DFT results

With PBE+D3, we obtain for demicheleite-(Cl) (BiSCl) (Pnma) (at 3 GPa) a hole mass (harmonic mean over directions) of 0.567 m_e.

Calculations on ZnSn3O4 (P4mm) with r²SCAN+D3(BJ) yield a hole mass (harmonic mean over directions) of 0.850 m_e.